Computed values

formula; system; theory; ⁹Be Fermi contact parameter [MHz]; axial hyperfine constant (A∥ − a_iso)/2 of the ⁹Be nucleus [MHz]; quadrupole interaction constant eQV_zz/h for ⁹Be [MHz]; quadrupolar asymmetry parameter ηQ; N↑ − N↓ in the atom's Voronoi cell [electrons]; s-orbital spin population in the atom's PAW sphere [electrons]
h-BN; (Be_B–Be_B) defect complex, at the measured lattice, charge +1, spin 3/2, about C1 symmetry, nucleus: Be with 4 N at 1.62 to 1.95 Å, part of the defect, 1.62 Å from the atom with the most spin; HSE06 hybrid DFT; 4.08; 0.26; 0.84; 0.66; 0.000; -0.009
diamond (C); (Be_C–v_C) defect complex, charge -3, spin 1/2, about Cs symmetry, nucleus: Be with 3 C at 1.78 to 1.82 Å, part of the defect, 2.2 Å from the atom with the most spin; HSE06 hybrid DFT; 7.27; 0.54; 0.39; 0.13; -0.005; -0.005